LAK predicts that CsAcSSe in R3m has a computed bandgap energy of 3.20 eV.
LDA predicts that CuNa2AsS4 in I-42m (remark: without LO-TO splitting) has an ω_max(Γ) of 370 cm^-1.
r2SCAN predicts that Sn2Au3AgPd6 in Cm has an enthalpy of formation of -0.32 eV/atom.
r2SCAN gives LaAgSeS in P3m1 an electron band mass of 0.49 m_0.
r2SCAN predicts that ordered In0.5Al0.25Ga0.25Sb0.25As0.75 in Cm has an atomic volume of 27.0 A^3/atom.
HSE03 predicts that ordered In0.8Al0.2Sb0.2P0.8 in Imm2 has an electron band mass of 0.09 m_0.
PBEsol predicts that Sr4Ti3O10 in I4/mmm (+1.6% biaxial strain in the (110) plane, other dimensions held) has a computed Eg^dir of 2.103 eV.
HSE06 predicts that ordered Cd0.25Zn0.75Te0.5Se0.5 in Amm2 has an enthalpy of formation of -0.69 eV/atom.
HSE12s predicts that Ga2CoNb in P4/mmm (uniaxial [100] strain of -3%, laterally clamped) has a density of states N(E) averaged over approximately EF ± 0.2 eV of 0.355 states/eV per atom, an electron spin polarization in an energy window around EF of -35.94 % and a largest on-site spin moment of 1.785 μB.
PBEsol gives In2MgO4 in R3m (remark: without LO-TO splitting) an ω_max(Γ) of 630 cm^-1.
HSE06 gives Bi3Mn6SeS2 in C2/m an atomic volume of 22.0 A^3/atom.
HSE06 predicts that Pt2CoAl3 in P4/mmm (-0.75% uniaxial strain along [110]) has an atomic volume of 13.2 A^3/atom.
r2SCAN predicts that pyrite PtN2 (uniaxial strain ∥ [001]: +0.75%) has a frequency of the lowest Γ-point optical mode (negative values denote imaginary frequencies) of 178.0 cm^-1, a mean high-frequency relative permittivity of 18.16 and a n∞ (orientational average) of 4.261.
BEEF-vdW predicts that ordered CdS0.25Se0.5Te0.25 in R3m (-2% (10-10) biaxial strain) has a computed bandgap energy of 0.00 eV.
r2SCAN+rVV10 gives W3VCN in Imm2 (-1.5% biaxial strain in the (010) plane) a density of states N(E) averaged over approximately EF ± 0.2 eV of 0.369 states/eV per atom.
LDA predicts that GaPt in P63/mmc (constrained to the PtSn lattice) has a density of states N(E) averaged over approximately EF ± 0.2 eV of 0.331 states/eV per atom and a Fermi-surface average of vF of 7.926 10⁵ m/s.